Calculated properties

Crystal, Symmetry, Case, Functional, Result
Fe4Co7Pt3, P4mm, "Mo substituting for Fe (site 3 of 4), 25% Mo", HSE06, density of states within about 0.4 eV of the Fermi energy 0.332 states/eV per atom; electron spin polarization in an energy window around EF -21.74 %; M_tot per cell 25.3 μ_B; highest spin moment of any atom 3.348 μ_B
Ca-Pt-Al compound CaPtAl₄, P2₁/m, "indium dopant on an aluminum site (In_{Al}) (4-fold site), on 1 of 16 sublattice sites", PBEsol, density of states within about 0.4 eV of the Fermi energy 0.323 states/eV per atom